First-principles data

Calculations on an interfacial N dangling bond backed by three Ga, with F added, in SiO<sub>2</sub> on the polar faces of Al<sub>0.25</sub>Ga<sub>0.75</sub>N (SiO<sub>2</sub>/Al<sub>0.25</sub>Ga<sub>0.75</sub>N interface 2, nitrogen-polar (000-1) orientation of the Al<sub>0.25</sub>Ga<sub>0.75</sub>N, 1.1 Å into the Al<sub>0.25</sub>Ga<sub>0.75</sub>N) with TASK (remark: one site in one model; a lower structure may be missing; the passivant doesn't stay bonded at the defect; the defect moves or rebonds away from this site; the same calculation in HSE06 missed its lab check) yield a transition level above valence band of Al0.25Ga0.75N (-1/-2) of 2.00 eV. With TASK, we obtain for a silicon dangling bond back-bonded to three N atoms with an F atom added, near the interface of Si<sub>3</sub>N<sub>4</sub> on the polar faces of Al<sub>0.25</sub>Ga<sub>0.75</sub>N (interface 2, Al<sub>0.25</sub>Ga<sub>0.75</sub>N (000-1) (N face)/amorphous Si<sub>3</sub>N<sub>4</sub>, d = 1.0 Å into the Si<sub>3</sub>N<sub>4</sub>) (remark: one site in one model; one charge is only metastable; the glass itself may hold the carrier; a lower structure may be missing; involves a charge at which the stack's own anions bond to each other; the carrier is trapped on other atoms nearby; the same calculation in HSE06 missed its lab check) a transition level above valence band of Al0.25Ga0.75N (+2/+1) of -0.50 eV. With r2SCAN, we obtain for N-on-O substitution close to the Al<sub>2</sub>O<sub>3</sub>/Al<sub>0.25</sub>Ga<sub>0.75</sub>N(0001) heterointerface (Al<sub>0.25</sub>Ga<sub>0.75</sub>N(000-1)/a-Al<sub>2</sub>O<sub>3</sub>, N face, interface 2, 1.7 Å into a-Al<sub>2</sub>O<sub>3</sub>, site coordinated by 3 Al) (remark: one site in one model; one charge is only metastable; the glass itself may hold the carrier; the same calculation in HSE06 missed its lab check) a transition level above valence band of Al0.25Ga0.75N (+1/0) of -0.31 eV.